O substituting for C in Si3C (P-6m2) (1 in 8) was studied in DFT-r2SCAN, where its substitution energy equals -1.67 eV. Co$_2$Ni$_3$Al$_5$ (C2/m) was studied in MACE-MPA-0 (machine-learned potential), where its shear modulus (Hill average) equals 81.31 GPa, its Young's modulus (Hill average) equals 211.3 GPa, its Poisson's ratio (Hill average) equals 0.299, its longitudinal speed of sound in a polycrystal equals 6.876 km/s, its transverse speed of sound in a polycrystal equals 3.679 km/s and its elastic Debye temperature equals 536.5 K. A (0001) slab of K$_2$Na$_2$HgAs$_2$ (R$\bar{3}$m) (slab thickness = 9.4 Å) was studied in PET-MAD-S 1.6 (machine-learned potential), where its surface energy equals 0.13 J/m². Within DFT-HSE06, Sc$_8$PdCu$_2$ (C2/m) is found to have a density of states within about 0.4 eV of the Fermi level of 0.609 states/eV per atom. CuSn$_2$GaO$_4$ (C2/m) was studied in DFT-HSE06, where its volume equals 14.4 Å³ per atom. A neutral indium self-interstitial (In$_{i}$) in InAl$_3$As$_3$Sb (R3m) (periodic cell with 32 atoms) was studied in optPBE-vdW, where its calculated gap between filled and empty levels equals 0.000 eV. The (110) surface of Zr3TaSi2 (Fmm2) (4.5 Å film) was studied in DFT-r2SCAN, where its surface energy equals 2.14 J/m². HfPd2Cu (I4/mmm) was studied in r²SCAN+SOC, where its calculated band gap equals 0.00 eV. A manganese substitutional on cobalt (Mn$_{Co}$) in CoPtNi$_2$Al$_4$ (P4mm) (1/4 substitution) was studied in MS-B86bl (remark: doubtful), where its net spin moment of the cell equals 0.587 μB and its largest spin moment on one atom equals 0.638 μB. Within DFT-HSE06, a (001) slab of Co$_4$Ni (Immm) (slab thickness = 6.1 Å) is found to have a work function of 3.93 eV. Within DFT-r2SCAN, a neutral missing carbon atom (v$_{C}$) (site 1 of 2) in Ta$_6$CoC$_3$S$_6$ (C2/m) (periodic cell with 32 atoms) is found to have a density of states within about 0.4 eV of the Fermi level of 0.366 states/eV per atom, a spin polarisation near the Fermi level of -5.95 %, a net spin moment of the cell of 3.04 μB and a largest spin moment on one atom of 1.772 μB. Within DFT-r2SCAN, the (001) surface of Ti2Rh (I4/mmm) (4.8 Å film) is found to have a work function of 3.76 eV. Within DFT-r2SCAN, a slab model of the (100) surface of PdZrAs$_2$ (film thickness ~8 Å, plane indexed on the ordered lattice) is found to have a work function of 4.67 eV. Within MACE-MPA-0 (machine-learned potential), SrMgZn$_2$Si$_2$ (P$\bar{3}$m1) is found to have a lowest optical phonon at the zone centre (negative if imaginary) of 77.29 cm⁻¹. Ga substituting for Zn in Ag2ZnCl4 (I-4) (1 in 5) was studied in DFT-r2SCAN, where its substitution energy equals 1.74 eV. Within revTPSS, TiGe$_2$O$_6$ (C222) (remark: doubtful: the cell and its end members may not have kept one structure) is found to have an energy of mixing from TiO2 and GeO2 in the P6222 structure of -20.23 meV/atom.